Crystal & Theory & Remark & Bond dissociation energy at 0 K [eV] \\
\hline
the gas-phase dissociation ZnEt2(NMe3) → ZnEt2 + NMe3 & PBE0-D3(BJ)//ωB97X-D3(BJ) & not checked against measurements & 0.41 \\